Simulation summary

| formula | case | functional | remark | result |
|---|---|---|---|---|
| β-Si3N4(10-10) with 4.5 NH2 and 4.5 NH per nm² | band of the antisymmetric C-H stretch of CH3 bonded to N (the 2nd highest in wavenumber of 3 such; 4 modes per cell) at the reacting site after the step N-H* + Hf(NMe2)4 → N-Hf(NMe2)3* + HNMe2, 1.3 nm² cell | rev-vdW-DF2 | not checked against measurements; the product may have lower forms | infrared band strength per cell for out-of-plane polarisation 63 km/mol |
| (101)-oriented alpha-cristobalite SiO2 with 4.9 Q3 Si-OH surface sites per nm² | band of the umbrella of CH3 bonded to C (one mode per cell) at the reacting site after the step O-H* + Hf(MeCp)2Me(OMe) → O-Hf(MeCp)Me(OMe)* + MeCpH, 1.6 nm² surface cell | GGA-PBEsol | not checked against measurements; the product may have lower forms | infrared band strength per cell for out-of-plane polarisation 1.0 km/mol |
| pristine Ru(0001) slab | band of the in-plane vibration of H bonded to three Ru (the higher in wavenumber of 2 such; one mode per cell) at the reacting site before the step C5H5* + H* → CpH (earlier: CpH dissociates at a bond to H), 1.0 nm² surface cell | rev-vdW-DF2 | not checked against measurements | infrared band strength per cell for out-of-plane polarisation 0.2 km/mol |
| InGaZnO4 (amorphous, surface OH: 6.9 nm⁻²) | band of the Si-O stretch of O bonded to Ga and Si (mixed with the Ga-O stretch of O bonded to Ga and Si; one mode per cell) at the reacting site before the step O-H* + O-SiMe2(NMe2)* → (O)2SiMe2* + HNMe2 (earlier: SiMe2(NMe2)2 binds at O-H and loses NMe2 as HNMe2), 1.2 nm² surface cell | GGA-PBEsol | not checked against measurements; one small patch, and a learned potential made the glass | infrared band strength per cell for out-of-plane polarisation 59 km/mol |
| H-terminated Si(001)-(2×1) | band of the bend of SiH bonded to two Si and Sn (the lower in wavenumber of 2 such; one mode per cell) at the reacting site after the step H* + H* → H2(g) (at neighbouring atoms of two dimers in one row (Si-H and Sn-H)), 2.4 nm² surface cell | GGA-PBEsol | not checked against measurements; the product may have lower forms; rough, from few k-points | in-plane infrared intensity Ix + Iy per cell 140 km/mol |